{"compound": "SrAuTeF", "space_group": "P4/nmm, no. 129", "method": "DFT (r2SCAN)", "hole mass (harmonic mean over directions) [m_e]": 0.447}
{"compound": "HMnOCl", "space_group": "Cmc21", "method": "PBEsol+U", "net moment [μB/atom]": 0.00}
{"compound": "CuSiO₃", "space_group": "R3c, no. 161", "method": "DFT (PBEsol)", "shear modulus (Hill average) [GPa]": 84.84, "Young's modulus (Hill average) [GPa]": 227.5, "elastic constant C11 [GPa]": 424.9, "elastic constant C12 [GPa]": 217.7, "elastic constant C13 [GPa]": 127.8, "elastic constant C33 [GPa]": 371.9}
{"compound": "CdSe", "space_group": "R-3m, no. 166", "experiment": "CdSe (P63mc): Poisson's ratio = 0.37", "method": "PET-OMat-S+D3(BJ) (machine-learned potential)", "elastic constant C44 [GPa]": 9.62, "Poisson's ratio (Hill average)": 0.295}